Calculated properties

Ru grown by thermal ALD on Ru(0001) with the Ru(DMPD)2/NH₃/H₂ sequence, doses: 10 Pa for 2 s then 100 Pa for 10 s then 100 Pa for 10 s, with 5 s purges, dmpd: 2,4-dimethylpentadienyl | a mean-field microkinetic model on rev-vdW-DF2 (worse than guessing on published processes) (remark: this model missed its lab check; the model has no sink for the precursor's carbon, so any that stays limits growth; self-limited growth, with solid C favoured) | net Ru gain per ALD cycle at a substrate temperature of 300 °C 0.53 atoms/nm²